DFT results

Crystal & Case & Method & Remark & Energy of the transition state with respect to the separated reactants [eV] & Transition-state energy relative to the adsorbed state [eV] & Adsorbed-product state energy with respect to the isolated reactants [eV] & ΔE_rxn (separated reactants → separated products) [eV] \\
\hline
amorphous SiO2 with 4.1 OH/nm² & reaction O-[C3H9Si]* + ZrCl4 → O-ZrCl3* + [C3H9Si]Cl at a full inhibitor layer of (dimethylamino)trimethylsilane (bound by SiMe3(NMe2) + H* → SiC3H9* + C2H7N; 2.8 per nm²), 1.45 nm² periodic slab model & ωB97M-V//r²SCAN+rVV10 & not checked against measurements; one patch of a glass that a learned potential made; the slab has a lower form & 0.91 & 1.56 & -0.56 & -0.10 \\